{"formula": "polar orthorhombic (Pca21) ZrO2 with Sc on 12.5% of the cation sites and compensating vacancies on 3.12% of the O sites", "case": "(001) film at +2% biaxial strain, one quasi-random Zr28Sc4O62 cell, single domain, axis 1 the long one and 3 along the polarization as counted from fluorite", "xc": "DFT-LDA", "remark": "not checked against measurements", "effective piezoelectric coefficient d33,f of a clamped film along the film normal [pm/V]": -3.99}
{"formula": "polar orthorhombic (Pca21) Hf0.25Zr0.75O2 with Ga on 12.5% of the cation sites and compensating vacancies on 3.12% of the O sites", "case": "stress-free, one quasi-random Zr21Hf7Ga4O62 cell, single domain, axis 1 the long one and 3 along the polarization as counted from fluorite", "xc": "r²SCAN+rVV10", "remark": "not checked against measurements; the polar phase is strongly distorted", "piezoelectric strain coefficient d33,f of a laterally clamped film, along c [pm/V]": -3.77}
{"formula": "polar Pca2₁ phase of HfO₂ with 12.5 cat.% La and compensating vacancies on 3.12% of O sites", "case": "(001) film, +2% biaxial strain, Hf₂₈La₄O₆₂ SQS cell, single domain, axis 1 = long axis, axis 3 ∥ P (fluorite reference)", "xc": "GGA-PBEsol", "remark": "not checked against measurements; the polar phase is strongly distorted", "effective piezoelectric coefficient d33,f of a clamped film along the film normal [pm/V]": -4.29}
{"formula": "Sc- and V-codoped o-Hf₀.₅Zr₀.₅O₂ (Pca2₁), Sc at 9.38% and V at 9.38% of the cation sublattice", "case": "σ = 0, Hf₁₃Zr₁₃Sc₃V₃O₆₄ SQS (one configuration), monodomain, direction 1 = longest axis, direction 3 = +P defined from the fluorite structure", "xc": "r2SCAN meta-GGA", "remark": "not checked against measurements; functionals disagree widely", "piezoelectric strain coefficient d33,f of a laterally clamped film, along c [pm/V]": -2.36}
{"formula": "Sc- and P-codoped o-HfO₂ (Pca2₁), Sc at 6.25% and P at 6.25% of the cation sublattice", "case": "σ = 0, Hf₂₈Sc₂P₂O₆₄ SQS (one configuration), monodomain, direction 1 = longest axis, direction 3 = +P defined from the fluorite structure", "xc": "HSE06 hybrid DFT", "remark": "not checked against measurements", "piezoelectric strain coefficient d33,f of a laterally clamped film, along c [pm/V]": -4.58}
{"formula": "wurtzite GaN with Mg on 8.33% of the cation sites and Si on 8.33% of the cation sites", "case": "(0001) film at +2% biaxial strain, one quasi-random Ga40Mg4Si4N48 cell, single domain", "xc": "GGA-PBEsol", "remark": "the same calculation in r2SCAN+rVV10 missed its lab check", "effective piezoelectric coefficient d33,f of a clamped film along the film normal [pm/V]": 3.31}